Calculated properties

Crystal  System  Method  Remark  Result
amorphous-phase InGaZnO4  metal with a share of the trapped electrons at interstitial H (charge -1; with two electrons trapped on metals)  LAK ΔSCF on r²SCAN geometries  not checked against measurements; a learned potential made the glass; some sites may ionize in a larger cell; some sites aren't minima in HSE06; most sites include a lasting rearrangement of the glass; most sites are probably less stable than at charge +1  scatter (1σ) of the core-level In 3d binding-energy shift (over 67 sites where that is In) 0.28 eV; scatter (1σ) of the core-level Zn 2p binding-energy shift (over 23 sites where that is Zn) 0.35 eV
amorphous-phase In2O3  metal atom (of those within 4 Å) whose 1s level changes most at interstitial H (charge +1)  HSE06 ΔSCF on r²SCAN geometries  not checked against measurements; a learned potential made the glass; some sites aren't minima in HSE06; some sites include a lasting rearrangement of the glass  scatter (1σ) of the core-level In 3d binding-energy shift (over 16 sites where that is In) 0.28 eV